Computed values

cesium scandium indium fluoride Cs2ScInF6 (space group Fm-3m), (110) slab, t_film = 13.4 Å by DFT-PBE -> γ<sub>surf</sub> 0.11 J/m²
rhombohedral Sb (space group R-3m), (11-20) surface, 6.6 Å film by PET-MAD-S 1.6 (machine-learned potential) -> γ<sub>surf</sub> 0.62 J/m²
rock-salt TaC (space group Fm-3m), (110) surface, 15.7 Å film by SevenNet-0 (machine-learned potential) -> γ<sub>surf</sub> 2.74 J/m² [experiment: TaC (phase not stated): mean surface energy = 1.29 J/m² (1373 K)]
tungsten nitride WN (space group #186), (10-10) slab, 10.1 Å slab by PET-OMat-S (machine-learned potential) -> γ<sub>surf</sub> 0.90 J/m²
corundum-type In2O3 (space group R-3c), (0001) surface, 9.7 Å film by WC (remark: doubtful: it includes the strain energy of another functional's geometry) -> γ<sub>surf</sub> 1.21 J/m²
intermetallic FePt<sub>2</sub>Ni (space group #123), (110) slab, 5.8 Å slab by DFT (LDA) (remark: doubtful: it includes the strain energy of another functional's geometry) -> γ<sub>surf</sub> 2.89 J/m²
BiSbSe3 (space group Pnma), (100) surface, 17.4 Å film by PBE+D3(BJ) (remark: doubtful: it includes the strain energy of another functional's geometry) -> γ<sub>surf</sub> 0.36 J/m²
CdZn3S4 (space group Amm2), (010) surface, 4.7 Å film by DFT (LDA) (remark: doubtful: it includes the strain energy of another functional's geometry) -> γ<sub>surf</sub> 1.67 J/m²